DFT results

We ran DFT (r2SCAN) on PdMn3 (#194) and found that its elastic shear modulus is 54 GPa and its tensile modulus is 137 GPa.
When PbSr3Te4 (#221) is calculated with HSE06 with spin-orbit coupling, the theoretical Eg is 0.65 eV.
We ran DFT (r2SCAN) on TiReO4 (C2/m) and found that its calculated density is 7.75 g/cm^3, its decomposition energy ΔEd (compound minus competing phases) is 44 meV atom⁻¹ and its energy of cohesion is 6.37 eV/atom.
When Fe4MnCaO8 (#216) is calculated with r2SCAN+U, the net moment per magnetic atom from an unconstrained noncollinear calculation is 3.00 Bohr magnetons.
We ran DFT (r2SCAN) on Au4TiLa2O2 (#139) and found that its decomposition energy ΔEd (compound minus competing phases) is 73 meV atom⁻¹.
We ran DFT (r2SCAN) on ScCuSrF6 (#2) and found that its theoretical Eg is 2.08 eV.
We ran r2SCAN+DMFT at 600 K on IrGa6MnCo4Sr12As6O18 (#21) (double counting: following, bands: r2scan, kelvin: 600) and found that its magnetic-ion PDOS normalized to the total DOS at the poorer DMFT gap edge (0 when the gap is absent or determined by a wide band) is 0.00 %.
We ran r2SCAN+rVV10 on AuSiNS (#14) and found that its enthalpy of formation is -0.64 eV/atom.
We ran r2SCAN+U on RuCrO4 (#109) and found that its calculated density is 5.86 g/cm^3, its decomposition energy ΔEd (compound minus competing phases) is -1 meV atom⁻¹ and its D(EF) is 0.07 per eV per atom.
We ran r2SCAN+rVV10 on Cu4CrSe5 (P4/mmm) and found that its enthalpy of formation is -0.12 eV/atom.
We ran GW (G0W0@r2SCAN) on Na2Se2O7 (#2) and found that its theoretical Eg is 7.00 eV.
When Pd5C3Bi (#149) is calculated with DFT (r2SCAN), the enthalpy of formation is -0.10 eV/atom.
When Mg3Cu2O5 (#12) (double counting: following, bands: pbesol, kelvin: 600) is calculated with PBEsol+DMFT at 600 K, paramagnetic, the largest long-lived local moment along one axis in paramagnetic DMFT is 0.88 Bohr magnetons and the largest unscreened (instantaneous) local moment along one axis within DMFT is 0.95 Bohr magnetons.
When Si3B4 (#2) is calculated with DFT (r2SCAN), the net magnetic moment μ is 0.00 Bohr magnetons per atom.
We ran DFT (r2SCAN) on rock-salt niobium monocarbide (#225) (non-spin-polarized) and found that its enthalpy of formation is -0.64 eV/atom. In the lab, NbC (Fm-3m) shows a formation enthalpy of -0.72 eV/atom (298 K).
When In4Cs4Si4O15 (#1) is calculated with r2SCANh, the enthalpy of formation is -2.29 eV/atom.
When WO2 (tungsten dioxide) (#194) (non-spin-polarized) is calculated with DFT (r2SCAN), the calculated density is 9.99 g/cm^3 and the energy of cohesion is 6.61 eV/atom. Experimentally, WO2 (P21/c) has a cohesive energy of 6.63 eV per atom (atomization enthalpy at 298 K, from measured heats, thermochemical cycle). Experimentally, WO2 (δ, P21/c) has a density of 10.82 g/cm³ (theoretical (X-ray) density).
We ran r2SCAN+rVV10 on AlFe2SbS5 (#4) and found that its volume per atom is 15.7 A^3/atom.
When Fe10ZnNa9Se12S8 (#82) is calculated with r2SCAN+rVV10, the enthalpy of formation is -0.76 eV/atom.
We ran r2SCAN+rVV10 on Hg4Po3Te (#6) and found that its calculated density is 9.68 g/cm^3, its decomposition energy ΔEd (compound minus competing phases) is 76 meV atom⁻¹, its energy of cohesion is 1.60 eV/atom and its D(EF) is 0.06 per eV per atom.
When Zr2GeO6 (#2) is calculated with DFT (r2SCAN), the enthalpy of formation is -3.10 eV/atom.
We ran vdW-DF-cx on GaSe (Pmn21) and found that its net magnetic moment μ is 0.00 Bohr magnetons per atom.
We ran DFT (r2SCAN) on Sc4N3 (#65) (non-spin-polarized) and found that its volume per atom is 13.2 A^3/atom.
When Ga2Nb3LaB4 (#13) is calculated with DFT (r2SCAN), the calculated density is 6.74 g/cm^3, the decomposition energy ΔEd (compound minus competing phases) is 38 meV atom⁻¹, the energy of cohesion is 6.16 eV/atom and the D(EF) is 0.34 per eV per atom.
We ran hybrid DFT (HSE06) on Mn13O24P2 (#98) and found that its theoretical direct band gap is 1.73 eV and its calculated density is 4.68 g/cm^3.
When NbCu2BaN3 (#8) (non-spin-polarized) is calculated with DFT (r2SCAN), the enthalpy of formation is -0.58 eV/atom.
We ran DFT (r2SCAN) on Nb5Fe3 (P4/mmm) and found that its enthalpy of formation is 0.07 eV/atom.
When Ta2Os2Mg3Rb7O12F9 (#129) is calculated with DFT (r2SCAN), the maximum atomic magnetic moment μ_max is 1.15 Bohr magnetons, the net magnetization is 0.00 T and the ferromagnetic stabilization energy relative to the lowest competing magnetic order is -151 meV per magnetic atom.
When PdCoGe (#62) is calculated with DFT (r2SCAN), the enthalpy of formation is -0.20 eV/atom.
When YMnScGaO6 (P31m) is calculated with DFT (r2SCAN), the magnetisation with non-collinear order allowed is 0.00 T and the net moment per magnetic atom from an unconstrained noncollinear calculation is 0.00 Bohr magnetons.
We ran DFT (r2SCAN) on MgSi3 (#11) (non-spin-polarized) and found that its enthalpy of formation is 0.01 eV/atom.
When the (010) surface of Nd2MgTiO6 (P21/c) is calculated with DFT (r2SCAN), the E_surf is 1.37 J/m².